{"formula": "vanadium nitride", "sg": "P-6m2, No. 187", "case": "tin diffusion via vacancies, on N's site, paired with a vacancy of N", "xc": "r2SCAN", "remark": "not checked against measurements; a structure wasn't relaxed in its final electronic state", "impurity–vacancy binding energy (positive if attractive) [eV]": 0.86}
{"formula": "iridium monosilicide", "sg": "Pnma, No. 62", "case": "lithium diffusion via vacancies, on Si's site, paired with a vacancy of Si, axes b < a < c", "xc": "RPBE on r2SCAN geometries", "remark": "not checked against measurements", "impurity–vacancy binding energy (positive if attractive) [eV]": 0.22}
{"formula": "trinickel silicide", "sg": "Pm-3m, No. 221", "case": "aluminum diffusion via vacancies, on Ni's site, paired with a vacancy of Ni", "xc": "r2SCAN", "remark": "not checked against measurements", "impurity–vacancy binding energy (positive if attractive) [eV]": 0.10}
{"formula": "Al3Ru2", "sg": "I4/mmm, No. 139", "case": "lithium diffusion via vacancies, on Al's site, paired with a vacancy of Al", "xc": "optB86b-vdW on r2SCAN geometries", "remark": "not checked against measurements", "impurity–vacancy binding energy (positive if attractive) [eV]": -0.10}
{"formula": "NbB2", "sg": "P6/mmm", "case": "Pt migration by the vacancy mechanism, on Nb's site, paired with a vacancy of Nb", "xc": "r2SCAN", "remark": "not checked against measurements; the ideal crystal is unstable in this method", "impurity–vacancy binding energy (positive if attractive) [eV]": 0.57}
{"formula": "titanium silicon carbide", "sg": "P6_3/mmc, No. 194", "case": "iridium diffusion via vacancies, on Si's site, paired with a vacancy of Si", "xc": "optB86b-vdW on r2SCAN geometries", "remark": "not checked against measurements; the host rearranges differently round the pair and the lone vacancy", "impurity–vacancy binding energy (positive if attractive) [eV]": 0.08}
{"formula": "hafnium carbide", "sg": "Fm-3m, No. 225", "case": "ruthenium diffusion via vacancies, on C's site, paired with a vacancy of C", "xc": "r2SCAN", "remark": "not checked against measurements", "impurity–vacancy binding energy (positive if attractive) [eV]": 0.55}
{"formula": "titanium nitride", "sg": "Fm-3m, No. 225", "case": "cadmium diffusion via vacancies, on N's site, paired with a vacancy of N", "xc": "RPBE on r2SCAN geometries", "remark": "not checked against measurements", "impurity–vacancy binding energy (positive if attractive) [eV]": 0.06}
{"formula": "ruthenium monosilicide", "sg": "Pm-3m, No. 221", "case": "nickel diffusion via vacancies, on Ru's site, paired with a vacancy of Ru", "xc": "RPBE on r2SCAN geometries", "remark": "not checked against measurements", "impurity–vacancy binding energy (positive if attractive) [eV]": 0.24}
{"formula": "niobium trialuminide", "sg": "I4/mmm, No. 139", "case": "lanthanum diffusion via vacancies, on Al's site, paired with a vacancy of Al", "xc": "optB86b-vdW on r2SCAN geometries", "remark": "not checked against measurements", "impurity–vacancy binding energy (positive if attractive) [eV]": 1.20}
{"formula": "diniobium nitride", "sg": "P-31m, No. 162", "case": "tin diffusion via vacancies, on Nb's site, paired with a vacancy of Nb", "xc": "PBEsol on r2SCAN geometries", "remark": "not checked against measurements; the host rearranges differently round the pair and the lone vacancy", "impurity–vacancy binding energy (positive if attractive) [eV]": 0.64}
{"formula": "molybdenum phosphide", "sg": "P-6m2, No. 187", "case": "magnesium diffusion via vacancies, on Mo's site, paired with a vacancy of Mo", "xc": "RPBE on r2SCAN geometries", "remark": "not checked against measurements; a structure wasn't relaxed in its final electronic state", "impurity–vacancy binding energy (positive if attractive) [eV]": 0.20}
{"formula": "rhodium silicide", "sg": "Pnma, No. 62", "case": "hafnium diffusion via vacancies, on Rh's site, paired with a vacancy of Rh, axes b < a < c", "xc": "optB86b-vdW on r2SCAN geometries", "remark": "not checked against measurements; may not be converged with the cell's size", "impurity–vacancy binding energy (positive if attractive) [eV]": 0.37}
{"formula": "tantalum carbide", "sg": "Fm-3m, No. 225", "case": "osmium diffusion via vacancies, on Ta's site, paired with a vacancy of Ta", "xc": "RPBE on r2SCAN geometries", "remark": "not checked against measurements", "impurity–vacancy binding energy (positive if attractive) [eV]": 0.30}
{"formula": "tantalum nitride", "sg": "P-62m, No. 189", "case": "gallium diffusion via vacancies, on Ta's site, paired with a vacancy of Ta", "xc": "optB86b-vdW on r2SCAN geometries", "remark": "not checked against measurements; may not be converged with the cell's size", "impurity–vacancy binding energy (positive if attractive) [eV]": -0.17}
{"formula": "palladium silicide", "sg": "P-62m, No. 189", "case": "sodium diffusion via vacancies, on Pd's site, paired with a vacancy of Pd", "xc": "r2SCAN", "remark": "not checked against measurements", "impurity–vacancy binding energy (positive if attractive) [eV]": 0.05}
{"formula": "MoN", "sg": "Pnma", "case": "Cd migration by the vacancy mechanism, on Mo's site, paired with a vacancy of Mo, axes b < c < a", "xc": "optB86b-vdW on r2SCAN geometries", "remark": "not checked against measurements; the perfect host can distort, which makes this less sure; a structure wasn't relaxed in its final electronic state", "impurity–vacancy binding energy (positive if attractive) [eV]": 0.68}
{"formula": "ScAl", "sg": "Pm-3m", "case": "Mn migration by the vacancy mechanism, on Sc's site, paired with a vacancy of Sc", "xc": "PBEsol on r2SCAN geometries", "remark": "not checked against measurements", "impurity–vacancy binding energy (positive if attractive) [eV]": 0.15}
{"formula": "ZrB2", "sg": "P6/mmm", "case": "Cr migration by the vacancy mechanism, on Zr's site, paired with a vacancy of Zr", "xc": "RPBE on r2SCAN geometries", "remark": "not checked against measurements; may not be converged with the cell's size", "impurity–vacancy binding energy (positive if attractive) [eV]": 0.29}
{"formula": "zirconium carbide", "sg": "Fm-3m, No. 225", "case": "indium diffusion via vacancies, on Zr's site, paired with a vacancy of Zr", "xc": "optB86b-vdW on r2SCAN geometries", "remark": "not checked against measurements", "impurity–vacancy binding energy (positive if attractive) [eV]": 2.75}
{"formula": "MoSi2", "sg": "I4/mmm", "case": "Co migration by the vacancy mechanism, on Mo's site, paired with a vacancy of Mo", "xc": "r2SCAN", "remark": "not checked against measurements; may not be converged with the cell's size", "impurity–vacancy binding energy (positive if attractive) [eV]": 0.17}
{"formula": "OsAl", "sg": "Pm-3m", "case": "Na migration by the vacancy mechanism, on Al's site, paired with a vacancy of Al", "xc": "RPBE on r2SCAN geometries", "remark": "not checked against measurements; a lower, disordered structure isn't counted; in the lowest pair an atom of Os has filled the Al vacancy and left its own site empty", "impurity–vacancy binding energy (positive if attractive) [eV]": 0.70}
{"formula": "tantalum hemicarbide", "sg": "P-3m1, No. 164", "case": "lanthanum diffusion via vacancies, on Ta's site, paired with a vacancy of Ta", "xc": "optB86b-vdW on r2SCAN geometries", "remark": "not checked against measurements", "impurity–vacancy binding energy (positive if attractive) [eV]": 2.74}
{"formula": "TiSi", "sg": "Pnma", "case": "Sb migration by the vacancy mechanism, on Si's site, paired with a vacancy of Si, axes b < c < a", "xc": "r2SCAN", "remark": "not checked against measurements", "impurity–vacancy binding energy (positive if attractive) [eV]": 1.09}